DFT results

Compound & Symmetry & Theory & DOS at the Fermi level [per eV per atom] \\
\hline
Ag5As & Cm & r2SCAN & 0.25 \\
Zr5Mn4Fe & P4/mmm & r2SCAN & 0.95 \\
Mg3Pt2Ga3 & Cmcm & r2SCAN & 0.35 \\
Zr2Ge & I4/mmm & r2SCAN & 0.52 \\
VCrPt2 & Cmmm & r2SCAN & 0.89 \\
Ca2Ni4Sn3Ge & P-4m2 & r2SCAN & 0.54 \\
ScHf4C3N2 & R-3m & r2SCAN & 0.14 \\
Zr10Ge7 & P-31m & r2SCAN & 0.46 \\
V2MnFeIr2Al2 & P-4m2 & r2SCAN & 0.23 \\
Ti3CoIr2 & P4/mmm & r2SCAN & 0.69 \\
ordered Mg0.5Zn0.5Al2 & Cmc21 & r2SCAN & 0.35 \\
ordered Hf0.5Zr0.5Ni5 & Pmmm & r2SCAN & 0.80 \\
BaCo2Sn8 & Cccm & r2SCAN & 0.43 \\
ZrNbSi & I4/mmm & r2SCAN & 0.45 \\
Y3MgN & Pmmm & r2SCAN & 0.61 \\
Ca3Pt4Ga2 & C2/m & r2SCAN & 0.40 \\